Simulation summary

- Re diffusion along the Σ5 (210)[001] symmetric tilt grain boundary in fcc Ir: r2SCAN (remark: this method missed its lab check) energy of the substitutional Re above the most stable state of Re there 0.00 eV, energy of the pair of substitutional Re and a vacancy on Ir sites above the most stable state of Re there 1.20 eV, energy of the Re interstitial or interstitialcy above the most stable state of Re there 1.92 eV